Mg$_{9}$InSn$_{2}$ in P4/mmm by r2SCAN => CIE 1976 lightness 90, color coordinate a* -1, CIE 1976 b* coordinate 1, chroma C* 1
Ba2Sr4As3O2 in I4/mmm by r2SCAN+rVV10 => plasma frequency ω$_{p}$ 1.48 eV, root-mean-square Fermi velocity 2.24 ×10⁵ m/s, ρ$_{0}$ × λ 54.4 ×10⁻¹⁶ Ω m², lowest Drude plasma frequency 0.41 eV, ω$_{p}$,max 1.79 eV, ρλ along the most favorable axis 37.3 ×10⁻¹⁶ Ω m²
ScGaCr$_{2}$O$_{6}$ in R3 by r2SCAN+U => ab-plane effective electron mass 1.9 m₀, c-axis electron effective mass 2.5 m₀
Mg$_{4}$PdCu in I422 by r2SCAN => width of the hyperbolic frequency range 0.00 eV, average interband contribution to Im(ε) in the 800–2500 nm range 36
epsilon-MoO$_{3}$ by GW (G0W0 from r2SCAN) => theoretical band gap E$_{g}$ 3.67 eV; vs measured: MoO3 (Pnma): optical gap = 3.0 eV (optical absorption)
Tl$_{3}$SmHo$_{2}$S$_{6}$ in C2/m by r2SCAN+rVV10 => average electron effective mass 1.10 m₀
C$_{10}$H$_{5}$BrO$_{3}$ in P$\bar{1}$ by r2SCAN+rVV10 => C11 32.0 GPa, C12 8.8 GPa, C13 11.1 GPa, C22 19.1 GPa, C23 8.4 GPa, C33 40.9 GPa
NaLiCoCl$_{4}$ in C2 by r2SCAN+U+rVV10 => formation energy per atom -1.58 eV atom⁻¹